[r2SCAN+rVV10] monoclinic C12H14Cl2I4N2Pb [P2_1/c, monoclinic]: gap slope with pressure = -35.1 meV/GPa, calculated gap slope with log volume = 0.38 eV, calculated least direct gap slope with log volume = 0.37 eV, hydrostatic bulk modulus = 10.8 GPa
[r2SCAN] Li2GeTeO6 [R3]: gap slope with pressure = 43.2 meV/GPa, calculated gap slope with log volume = -3.36 eV, calculated least direct gap slope with log volume = -3.61 eV, hydrostatic bulk modulus = 77.9 GPa
[r2SCAN] orthorhombic CrAsTe [Pca2_1, orthorhombic]: gap slope with pressure = 26.2 meV/GPa, calculated gap slope with log volume = -1.99 eV, calculated least direct gap slope with log volume = -1.05 eV, log moment slope with log volume = 0.55, hydrostatic bulk modulus = 76.1 GPa
[r2SCAN+rVV10] BaYCuTe2S [Cmcm]: gap slope with pressure = -56.3 meV/GPa, calculated gap slope with log volume = 2.85 eV, calculated least direct gap slope with log volume = 0.98 eV, hydrostatic bulk modulus = 50.7 GPa
[r2SCAN+U] monoclinic Sr2BiCrO6 [C2/m, monoclinic]: gap slope with pressure = 9.3 meV/GPa, calculated gap slope with log volume = -1.39 eV, calculated least direct gap slope with log volume = -1.90 eV, log moment slope with log volume = 0.13, hydrostatic bulk modulus = 149 GPa
[r2SCAN+rVV10] monoclinic ZnSn2Se4 [C2, monoclinic]: gap slope with pressure = -98.4 meV/GPa, calculated gap slope with log volume = 2.70 eV, calculated least direct gap slope with log volume = 2.64 eV, hydrostatic bulk modulus = 27.5 GPa
[r2SCAN] rhombohedral Ba3La4O9 [R3, rhombohedral]: gap slope with pressure = 9.5 meV/GPa, calculated gap slope with log volume = -0.89 eV, calculated least direct gap slope with log volume = -0.89 eV, hydrostatic bulk modulus = 93.8 GPa
[r2SCAN] BaSrO2 [P4/mmm]: gap slope with pressure = -39.2 meV/GPa, calculated gap slope with log volume = 3.25 eV, calculated least direct gap slope with log volume = 3.27 eV, hydrostatic bulk modulus = 82.9 GPa